Computed values

AlSnN2H (No. 187), neutral point defect Al_{Sn}, 30-atom cell by PBEsol (remark: doubtful) => total magnetic moment per cell 0.377 Bohr magnetons, largest single-site spin moment (m_max) 0.044 Bohr magnetons
2H-CuGaO2 (P63/mmc), F substituting for O, 25% F by PBEsol (remark: doubtful) => total magnetic moment per cell 0.140 Bohr magnetons, largest single-site spin moment (m_max) 0.054 Bohr magnetons
AlTaO4 (aluminum tantalate) (No. 109), point defect Si_{Al}, 1 in 6 by PBE (remark: doubtful) => total magnetic moment per cell 0.108 Bohr magnetons, largest single-site spin moment (m_max) 0.050 Bohr magnetons
spinel cadmium chromium selenide (No. 227), neutral point defect Cd_{Cr}, 28-atom cell by LDA => total magnetic moment per cell 20 Bohr magnetons, largest single-site spin moment (m_max) 3.274 Bohr magnetons
KFeSe2 (C2/c), Mg substituting for Fe, 1 in 8 by PBE => total magnetic moment per cell 4.058 Bohr magnetons, largest single-site spin moment (m_max) 2.994 Bohr magnetons
WCrSe4 (P-6m2), neutral Se vacancy (next to 3 Cr), 24-atom cell by r2SCAN (remark: doubtful: the moment doesn't fit the electron count, so bands are partly filled on this k-mesh) => total magnetic moment per cell 8.489 Bohr magnetons, largest single-site spin moment (m_max) 2.820 Bohr magnetons
ordered GaTe0.5Se0.5 (No. 156), point defect As_{Se} (site 2 of 4), 25% As by HSE06+D3(BJ)-ATM (remark: doubtful) => total magnetic moment per cell 0.125 Bohr magnetons, largest single-site spin moment (m_max) 0.059 Bohr magnetons
zinc-blende AlP (F-43m), neutral Al interstitial, 32-atom cell by PBEsol (remark: doubtful: the moment doesn't fit the electron count, so bands are partly filled on this k-mesh) => total magnetic moment per cell 0.774 Bohr magnetons, largest single-site spin moment (m_max) 0.015 Bohr magnetons
InCuGa2O4 (No. 187), point defect Hg_{Ga}, 1 in 8 by PBEsol (remark: doubtful: the moment doesn't fit the electron count, so bands are partly filled on this k-mesh) => total magnetic moment per cell 0.676 Bohr magnetons, largest single-site spin moment (m_max) 0.090 Bohr magnetons
NaLiNb2O6 (R3), neutral Nb vacancy (site 1 of 2), 40-atom cell by LDA => total magnetic moment per cell 1 Bohr magnetons, largest single-site spin moment (m_max) 0.132 Bohr magnetons
Ag2ZnSnS4 (silver zinc tin sulfide) (No. 31), point defect Sb_{S} (site 1 of 3), 1 in 16 by LDA => total magnetic moment per cell 0.998 Bohr magnetons, largest single-site spin moment (m_max) 0.475 Bohr magnetons
WMoSe3Te (No. 156), neutral point defect Mo_{Te} (next to 3 W), 36-atom cell by SCAN => total magnetic moment per cell 2 Bohr magnetons, largest single-site spin moment (m_max) 1.297 Bohr magnetons
MnSe (C2/m), I substituting for Se, under +2% of biaxial strain in the (11-20) plane, 1 in 18 by AM05 (remark: doubtful) => total magnetic moment per cell 0.004 Bohr magnetons, largest single-site spin moment (m_max) 4.082 Bohr magnetons
Ba2SrTi3O9 (No. 38), neutral point defect V_{O} (site 1 of 6), 30-atom cell by r2SCAN => total magnetic moment per cell 1.952 Bohr magnetons, largest single-site spin moment (m_max) 0.264 Bohr magnetons
ordered InSe0.75S0.25 (No. 156), neutral point defect V_{In} (site 2 of 4), 32-atom cell by vdW-DF-cx (remark: doubtful: the moment doesn't fit the electron count, so bands are partly filled on this k-mesh) => total magnetic moment per cell 0.524 Bohr magnetons, largest single-site spin moment (m_max) 0.051 Bohr magnetons
Cd2ZnCl6 (P-3m1), Ga substituting for Cd, 25% Ga by r2SCAN => total magnetic moment per cell 0.999 Bohr magnetons, largest single-site spin moment (m_max) 0.371 Bohr magnetons
zinc-blende GaAs (F-43m), neutral As interstitial, 32-atom cell by PBE+D3(BJ) (remark: doubtful: the moment doesn't fit the electron count, so bands are partly filled on this k-mesh) => total magnetic moment per cell 0.878 Bohr magnetons, largest single-site spin moment (m_max) 0.128 Bohr magnetons
In2Ga2AlP5 (No. 8), neutral point defect V_{P} (next to 2 Ga and 2 In), 30-atom cell by PBEsol (remark: doubtful) => total magnetic moment per cell 0.497 Bohr magnetons, largest single-site spin moment (m_max) 0.101 Bohr magnetons
Ba4Ti2PtO10 (No. 64), point defect K_{Ba} (9-fold site), 1 in 8 by PBEsol (remark: doubtful) => total magnetic moment per cell 0.317 Bohr magnetons, largest single-site spin moment (m_max) 0.178 Bohr magnetons
LiLa4AuO8 (No. 65), neutral point defect H_{i}, 28-atom cell by PBE+D3 => total magnetic moment per cell 1 Bohr magnetons, largest single-site spin moment (m_max) 0.402 Bohr magnetons
Ba5SrO6 (C2/m), Na substituting for Ba (site 1 of 3), 1 in 10 by PBE (remark: doubtful: the moment doesn't fit the electron count, so bands are partly filled on this k-mesh) => total magnetic moment per cell 0.799 Bohr magnetons, largest single-site spin moment (m_max) 0.132 Bohr magnetons
HfO2 (Pca21), neutral Hf vacancy, 24-atom cell by optB88-vdW => total magnetic moment per cell 4 Bohr magnetons, largest single-site spin moment (m_max) 0.852 Bohr magnetons
ZrTiO4 (Pmn21), V substituting for Ti, 1 in 4 by PBEsol+U => total magnetic moment per cell 1 Bohr magnetons, largest single-site spin moment (m_max) 0.965 Bohr magnetons
MgCdSSe (No. 156), point defect Sb_{Mg}, 1 in 9 by PBEsol+D3(BJ) (remark: doubtful: the moment doesn't fit the electron count, so bands are partly filled on this k-mesh) => total magnetic moment per cell 0.750 Bohr magnetons, largest single-site spin moment (m_max) 0.370 Bohr magnetons